Zr2BTe (P63/mmc) by DFT-r2SCAN -> lattice parameter a 3.662 angstrom, length of lattice vector c 13.37 angstrom
α″-Fe8N, (101) surface plane, d_slab = 4.1 Å by r²SCAN+SOC -> net spin moment 2.49 μB/atom